| Formula | Space group | System | Theory | Remark | Density of states within about 0.4 eV of the Fermi level [states/eV per atom] |
|---|---|---|---|---|---|
| trigonal Zr₂Pt₃S₃Se₇ | P3m1 | substitutional As impurity at the Se site (AsSe) (site 7 of 7), 14.3% As | DFT-LDA | - | 0.243 |
| cubic nickel disilicide | Fm-3m | - | BLYP | doubtful | 0.252 |
| tetragonal InGaTe₂ | P4/mmm | neutral Ga vacancy (VGa), 32-atom cell | r2SCAN meta-GGA | - | 0.382 |
| LiPt | P-6m2 | - | PW91 | doubtful | 0.310 |
| cubic CaScPt₄ | F-43m | neutral Ca-on-Sc antisite (CaSc), 24-atom cell | DFT (PBEsol) | - | 0.666 |
| Ni4SnSi3 | Pmm2 | - | WC | - | 0.332 |
| TiCoGa5 | P4/mmm | - | DFT (PBE) | - | 0.443 |
| monoclinic Hf₃Zr₂N₅ | C2/m | neutral N vacancy (VN) (next to 3 Hf and 3 Zr), 30-atom cell | DFT (PBE) | - | 0.344 |